Simulation summary

At the r2SCAN+rVV10 on r2SCAN geometries level, cleavage on the (10-10) plane of TaN (P-6m2) (WC-type structure, cut between atomic planes 1.70 Å apart, with N outermost on one side and Ta on the other) (remark: not checked against measurements) shows a relaxed work of separation W_sep in the 1×1 surface cell (both surfaces combined) of 4.96 J m⁻², an unrelaxed work of separation (both surfaces combined) of 7.67 J m⁻² and a maximum traction under rigid separation (estimated at the r2SCAN peak-traction opening) of 64.9 GPa.
According to r2SCAN+rVV10 on r2SCAN geometries, brittle cleavage along a (111) sheet of Bi solutes occupying Cu lattice sites in Cu (Fm-3m, #225) (4.52 Bi per nm² or 1 per 4 primitive cells of the plane, neutral cell, cut between atomic planes 2.06 Å apart) (remark: not checked against measurements; the guests by themselves already part the crystal) has a relaxed work of separation W_sep (both surfaces combined) of 1.378 J m⁻².
According to RPBE on rescaled r2SCAN geometries, cleavage through a sheet of Be on Rh sites in the (111) plane of Rh (Fm-3m) (4.0 Be per nm² or 1 per 4 primitive cells of the plane, neutral cell, cut between atomic planes 2.19 Å apart) (remark: not checked against measurements; may be of another magnetic state) has a relaxed work of separation W_sep (both surfaces combined) of 3.64 J m⁻².
At the PBEsol level, brittle cleavage along a (0001) sheet of Ru solutes occupying Co lattice sites in Co (P63/mmc, #194) (4.78 Ru per nm² or 1 per 4 primitive cells of the plane, neutral cell, cut between atomic planes 1.98 Å apart) (remark: not checked against measurements) shows a relaxed work of separation W_sep (both surfaces combined) of 5.04 J m⁻².